Computed values

formula & symmetry & case & method & remark & result \\
\hline
GeTi2SnO6 & P4/mmm & - & MACE-MPA-0 (machine-learned potential) & - & softest optical mode frequency at q = 0 (negative if unstable) -234.2 cm-1 \\
Sn2GeSi7 & R3m & - & PET-OMAD-S (machine-learned potential) & - & softest optical mode frequency at q = 0 (negative if unstable) 38.46 cm-1 \\
rhombohedral elemental antimony & - & (0001) biaxial strain, ε = +3.6% & DFT-PBE & - & softest optical mode frequency at q = 0 (negative if unstable) 71.36 cm-1 \\
VPbO4 & Cmmm & - & PET-OMat-S (machine-learned potential) & not the ground state & softest optical mode frequency at q = 0 (negative if unstable) 93.38 cm-1 \\
KScPb2Se6 & Amm2 & - & MACE-MPA-0 (machine-learned potential) & - & softest optical mode frequency at q = 0 (negative if unstable) -27.10 cm-1 \\
AlI3O9 & P63 & - & DFT (r2SCAN) & - & softest optical mode frequency at q = 0 (negative if unstable) 77.46 cm-1; mean electronic dielectric constant ε∞ 3.768; directionally averaged long-wavelength refractive index 1.941; birefringence Δn (ne − no) -0.089 \\
Sb3GaPAs3 & Pmm2 & - & DFT (LDA) & - & softest optical mode frequency at q = 0 (negative if unstable) 50.65 cm-1 \\
Au3Se2 & P-42_1m & - & PET-OMat-S (machine-learned potential) & - & softest optical mode frequency at q = 0 (negative if unstable) -30.67 cm-1 \\
Zn2SeTe & P3m1 & (0001) biaxial strain, ε = +3% & PET-OMat-S+D3(BJ) (machine-learned potential) & - & softest optical mode frequency at q = 0 (negative if unstable) 39.85 cm-1 \\
BaCaZrTiO6 & F-43m & - & SevenNet-l3i5+D3(BJ) (machine-learned potential) & - & softest optical mode frequency at q = 0 (negative if unstable) -164.0 cm-1 \\
HfTi2C3 & C2/m & - & PET-MAD-S 1.6 (machine-learned potential) & - & softest optical mode frequency at q = 0 (negative if unstable) 126.3 cm-1 \\
AlBNP & R3m & - & PET-OMAD-S (machine-learned potential) & - & softest optical mode frequency at q = 0 (negative if unstable) 186.8 cm-1 \\
CdZnSSe & P3m1 & +1.2% uniaxial strain parallel to [0001] & DFT-PBEsol & - & softest optical mode frequency at q = 0 (negative if unstable) 46.22 cm-1 \\
scandium orthotantalate & Cmc2_1 & - & SevenNet-0 (machine-learned potential) & - & softest optical mode frequency at q = 0 (negative if unstable) 69.34 cm-1 \\
InPS4 & I-4 & - & PET-OMAD-S+D3(BJ) (machine-learned potential) & - & softest optical mode frequency at q = 0 (negative if unstable) 85.28 cm-1 \\
Sc3YIn2Ga3P9 & P31m & - & MACE-MPA-0 (machine-learned potential) & - & softest optical mode frequency at q = 0 (negative if unstable) 61.44 cm-1 \\